Computed values

Within r2SCAN, C substituting for O in amorphous Al$_{2}$O$_{3}$ sandwiched between Ru(0001) electrodes (8.7 Å from the electrode's outer plane at interface 1, in the amorphous Al2O3, at a site bonded to 3 Al, 10.5×10¹³ per cm²) (remark: one site in one model; the defect moves or rebonds away from this site; includes another atom's leaving its site; includes a wider rearrangement of the stack; not checked against measurements) is found to have a formation energy at the electrode's Fermi level (against graphite and O2 molecules) of 7.40 eV. Within HSE06, Al replacing Ti in the TiN(001) / a-ZrO$_{2}$ / TiN(001) stack with 5.2 O atoms per nm² in excess (in the electrode's outer plane at interface 1, at a site bonded to 5 N + 1 O, 8.6×10¹³ per cm²) (remark: one site in one model; a hybrid's energy for a metal is a doubtful reference; not checked against measurements) is found to have a formation energy at the electrode's Fermi level (against fcc Al and hcp Ti) of 1.58 eV. a V_O defect in the TiN(111)–m-HfO$_{2}$(001)–TiN(111) sandwich (7.3 Å from the electrode's outer plane at interface 2, in the monoclinic HfO2, at a site bonded to 3 Hf, 6.3×10¹³ per cm²) was studied in LAK (remark: one site in one model; not checked against measurements), where its formation energy at the electrode's Fermi level (against O2 molecules) equals 6.68 eV, its scavenging energy to move this site's O into the electrode (negative if favourable) (on an inner site of the electrode's N, which is pushed towards the interface or into it) equals 6.80 eV, its scavenging energy to move this site's O into the electrode (negative if favourable) (in a vacancy of N that the electrode already has) equals 1.98 eV and its energy to move this site's O to the nearer interface (negative if favourable) equals 1.12 eV. Within LAK, a Ti vacancy in a stack of amorphous Ta2O5 between TiN(001) electrodes with 5.2 more O per nm² (in the electrode's outer plane at interface 1, at a site bonded to 5 N + 1 O, 8.6×10¹³ per cm²) (remark: one site in one model; not checked against measurements) is found to have a formation energy at the electrode's Fermi level (against hcp Ti) of 3.72 eV. Within r2SCAN, V_O in TaN(001)/a-SiO$_{2}$/TaN(001) with 4.0 additional O/nm² (5.8 Å from the electrode's outer plane at interface 2, in the amorphous SiO2, at a site bonded to 2 Si, 8.0×10¹³ per cm²) (remark: one site in one model; not checked against measurements) is found to have a formation energy at the electrode's Fermi level (against O2 molecules) of 5.05 eV, a scavenging energy to move this site's O into the electrode (negative if favourable) (between the electrode's inner atoms) of 3.64 eV, a scavenging energy to move this site's O into the electrode (negative if favourable) (in a vacancy of N that the electrode already has) of 3.53 eV and an energy to move this site's O to the nearer interface (negative if favourable) of 1.31 eV.